{"formula": "bare GaAs(110) surface", "case": "reaction Ga(CH3)3(g) → Ga(CH3)2* + CH3* (dissociative adsorption; Ga(CH3)2 goes to the As atom and CH3 to the Al atom) at two bonded surface atoms (bare Al and bare As), A = 1.35 nm² per surface cell", "xc": "r²SCAN+rVV10", "d_Ga-As (new bond, final state) [angstrom]": 2.43, "d_C-Al (new bond, final state) [angstrom]": 1.96}